Within r²SCAN+rVV10, Ba2ZnSi2S7 (C2/c) is found to have a vibrational free energy F_vib at T = 50 K of 43 meV per atom, a vibrational free energy F_vib at T = 100 K of 39 meV per atom, a vibrational free energy F_vib at T = 200 K of 22 meV per atom, a vibrational free energy F_vib at T = 298 K of -4 meV per atom, a vibrational free energy F_vib at T = 600 K of -126 meV per atom and a vibrational free energy F_vib at T = 1000 K of -345 meV per atom.
ZnScRhO4 (Imma) was studied in DFT (r2SCAN), where its vibrational free energy F_vib at T = 50 K equals 68 meV per atom, its vibrational free energy F_vib at T = 100 K equals 67 meV per atom, its vibrational free energy F_vib at T = 200 K equals 60 meV per atom, its vibrational free energy F_vib at T = 298 K equals 45 meV per atom, its vibrational free energy F_vib at T = 600 K equals -36 meV per atom and its vibrational free energy F_vib at T = 1000 K equals -198 meV per atom.